LAK on r2SCAN geometries run on ZnTe (F-43m) with In on 1.56% of the Zn sites (2.8×10²⁰ cm⁻³), periodic array of neutral dopants, at the undoped r2SCAN+rVV10 lattice, no spin-orbit coupling (remark: not checked against measurements) finished: shift upon doping of the lowest component of the split minority-spin CBM = -0.058 eV, spectral weight w of the lowest-lying sublevel of the minority-spin conduction-band edge = 68 %, dopant-induced shift ΔE of the second-lowest sublevel of the minority-spin conduction-band edge = 0.071 eV, CBM spectral weight in the second lowest of its split levels (minority spin) = 31 %